Calculated properties

Crystal  Space group  Case  Method  Result
LiNi3O4  C2/m  -  r2SCAN+U  modulus of rigidity 96 GPa; Young's modulus E 244 GPa
Mg16Si8C  Pm  no spin  DFT-r2SCAN  formation energy from the elements -0.04 eV atom⁻¹